Simulation summary

Formula & Symmetry & Case & Functional & Result \\
\hline
As$_{2}$SSe$_{2}$ & R-3m & +1.5% (0001) biaxial strain & rVV10 & strain energy per atom 3.561 meV atom⁻¹; avg. in-plane stress (+ = tension) 1.630 GPa \\
ordered InAs$_{0.4}$Sb$_{0.6}$ & R3m & +1.5% (11-20) biaxial strain & DFT-r2SCAN & strain energy per atom 4.045 meV atom⁻¹; avg. in-plane stress (+ = tension) 1.355 GPa \\
PbSnTe2 & R3m & -2.4% uniaxial strain along [1-100] & DFT-PBEsol & strain energy per atom 2.070 meV atom⁻¹; stress along the uniaxial loading direction (positive for tension) -0.822 GPa \\
In$_{2}$Bi$_{2}$Se$_{5}$ & P-3m1 & -1.5% (0001) biaxial strain & DFT (LDA) & strain energy per atom 3.404 meV atom⁻¹; avg. in-plane stress (+ = tension) -1.342 GPa \\
Zn2SeTe & P-4m2 & +1.5% uniaxial strain along [001], other dimensions held & DFT-PBEsol & strain energy per atom 0.756 meV atom⁻¹; stress along the uniaxial loading direction (positive for tension) 1.163 GPa \\
K$_{2}$HgSiSe$_{4}$ & I-42m & ε_[001] = +2.4%, uniaxial & DFT (LDA) & strain energy per atom 2.983 meV atom⁻¹; stress along the uniaxial loading direction (positive for tension) 1.752 GPa \\
B$_{3}$P$_{2}$Sb & P3m1 & -1% (0001) biaxial strain & DFT-r2SCAN & strain energy per atom 3.310 meV atom⁻¹; avg. in-plane stress (+ = tension) -3.800 GPa \\
Be$_{4}$Se$_{3}$O & P-43m & ε_[110] = +1%, uniaxial & DFT-r2SCAN & strain energy per atom 0.760 meV atom⁻¹; stress along the uniaxial loading direction (positive for tension) 1.709 GPa \\
rhombohedral barium metatitanate & R3m & +1.5% [11-20] uniaxial strain, lateral dimensions fixed & PET-OMat-S (machine-learned potential) & strain energy per atom 1.932 meV atom⁻¹; stress along the uniaxial loading direction (positive for tension) 2.987 GPa \\
Ni$_{2}$PtAg$_{3}$Bi$_{6}$ & R-3 & +1% (0001) biaxial strain & PET-OMAD-S (machine-learned potential) & strain energy per atom 1.516 meV atom⁻¹; avg. in-plane stress (+ = tension) 1.092 GPa \\
Ba$_{2}$ZnF$_{6}$ & P-3m1 & ε_[0001] = -1.5%, uniaxial & DFT (LDA) & strain energy per atom 1.065 meV atom⁻¹; stress along the uniaxial loading direction (positive for tension) -1.720 GPa \\
CdZn$_{3}$Se$_{3}$Te & Pmm2 & +2.4% [010] uniaxial strain, lateral dimensions fixed & PET-OMat-S (machine-learned potential) & strain energy per atom 3.868 meV atom⁻¹; stress along the uniaxial loading direction (positive for tension) 1.901 GPa \\
barium metatantalate (BaTa$_{2}$O$_{6}$) & P-31m & -3% (11-20) biaxial strain & SevenNet-l3i5 (machine-learned potential) & strain energy per atom 12.50 meV atom⁻¹; avg. in-plane stress (+ = tension) -4.163 GPa \\
Li$_{3}$YSc$_{2}$S$_{3}$Te$_{3}$ & P31m & +1.6% (10-10) biaxial strain & PET-OMAD-S (machine-learned potential) & strain energy per atom 2.940 meV atom⁻¹; avg. in-plane stress (+ = tension) 1.235 GPa \\
Ga$_{2}$AlSb$_{3}$ & I-4m2 & ε_[100] = +1.2%, uniaxial & DFT-PBEsol & strain energy per atom 0.965 meV atom⁻¹; stress along the uniaxial loading direction (positive for tension) 0.929 GPa \\
boron nitride (BN) & P-6m2 & ε_[0001] = +0.5%, uniaxial & r2SCAN+rVV10 & strain energy per atom 0.025 meV atom⁻¹; stress along the uniaxial loading direction (positive for tension) 0.183 GPa \\